orthorhombic HfNAt [#59] | r2SCAN+rVV10 | magnetic moment per atom 0.00 μB per atom
PbCO3 [R-3c] | r2SCAN | magnetic moment per atom 0.00 μB per atom
rhombohedral Li$_{3}$MoO$_{4}$(OH) [#160] | r2SCAN+rVV10 | magnetic moment per atom 0.00 μB per atom
hexagonal YCo$_{2}$C$_{2}$ [#194] | r2SCAN | magnetic moment per atom 0.00 μB per atom
HgAu2Se2 [P41212] | r2SCAN+rVV10 | magnetic moment per atom 0.00 μB per atom
trigonal K$_{2}$BaMnV$_{2}$O$_{8}$ [#164] | r2SCAN+U (remark: the magnetic order is undecided) | magnetic moment per atom 0.36 μB per atom
tetragonal Cs$_{4}$TeBrCl [#107] | r2SCAN+rVV10 | magnetic moment per atom 0.00 μB per atom
cubic NbV$_{2}$ [#227] | PBE | magnetic moment per atom 0.00 μB per atom
NaCuNi2O6 [C2/m] | r2SCAN | magnetic moment per atom 0.00 μB per atom
cubic Yb$_{2}$Pt [#205] | PBE | magnetic moment per atom 0.00 μB per atom
LiSrAlAs2 [I-4m2] | r2SCAN | magnetic moment per atom 0.00 μB per atom
rhombohedral Cs$_{3}$Al$_{2}$F$_{9}$ [#160] | LDA | magnetic moment per atom 0.00 μB per atom
rhombohedral LiTaSe$_{2}$ [#160] | r2SCAN | magnetic moment per atom 0.00 μB per atom
rhombohedral Lu$_{2}$Ni$_{14}$Si$_{3}$ [#166] | r2SCAN | magnetic moment per atom 0.00 μB per atom
hexagonal Cs$_{3}$Zr$_{2}$Cl$_{9}$ [#194] | r2SCAN+rVV10 | magnetic moment per atom 0.00 μB per atom
normal spinel Mg$_{2}$SnO$_{4}$ [#227] | r2SCAN | magnetic moment per atom 0.00 μB per atom
Ga(NH3)H3 [Pmn21] | r2SCAN | magnetic moment per atom 0.00 μB per atom
MgTa2O6 [P42/mnm] | r2SCAN | magnetic moment per atom 0.00 μB per atom
orthorhombic Mn(OH)Cl [#31] | r2SCAN+U+rVV10 | magnetic moment per atom 0.00 μB per atom
Ti2MnAl [F-43m] | r2SCAN | magnetic moment per atom 0.00 μB per atom
trigonal LiSrMgN$_{2}$ [#156] | r2SCAN+rVV10 | magnetic moment per atom 0.20 μB per atom
orthorhombic LiGaGe$_{2}$ [#20] | r2SCAN | magnetic moment per atom 0.00 μB per atom
β-C$_{2}$H$_{2}$O$_{4}$ | r2SCAN+D4 | magnetic moment per atom 0.00 μB per atom
Li4CrTiO6 [C2] | r2SCAN | magnetic moment per atom 0.17 μB per atom